Computed values

Task: estimate the DFT (r2SCAN) result for a Si dangling bond (backed by two Si and one Ge) with added NH2 near the interface of HfO2/SiO2 on Si0.75Ge0.25(001) strained to Si (interface 1 (upper (001) face of Si0.75Ge0.25 under SiO2), 0.5 Å into Si0.75Ge0.25) (remark: one site in one model; the site was built around H, so may be tight; a lower structure may be missing; its depth differs with its charge; not checked against measurements).
Answer: dissociation energy into the defect plus a free NH2 radical (positive if bound), charge 0 conserved 3.88 eV, binding energy (positive if bound) relative to a free NH2 radical, Fermi level at the VBM of Si0.75Ge0.25 3.88 eV, NH2-radical binding energy, positive if bound, Fermi level at the gap center of Si0.75Ge0.25 3.88 eV and E_bind (> 0 for bound) with respect to free NH2•, EF at CBM(Si0.75Ge0.25) 3.65 eV

Task: estimate the DFT (PBEsol) result for diffusion of the N self-interstitial along the Σ5 (001) twist grain boundary in rock-salt TiN (remark: not checked against measurements).
Answer: defect formation energy at the boundary minus that of the same defect in bulk TiN -5.54 eV